Computed values

Calculations on orthorhombic Pt₈Ni₈B [No. 38] with DFT (r2SCAN) yield a magnetic moment of 0.53 Bohr magnetons per atom.
With DFT (r2SCAN), we obtain for monoclinic Ti₃Hf₂ScN₆ [No. 12] a magnetic moment of 0.00 Bohr magnetons per atom.
Calculations on monoclinic AuCu [No. 12] with DFT (r2SCAN) yield a magnetic moment of 0.00 Bohr magnetons per atom.
Calculations on orthorhombic GaCl [No. 63] with optB86b-vdW yield a magnetic moment of 0.00 Bohr magnetons per atom.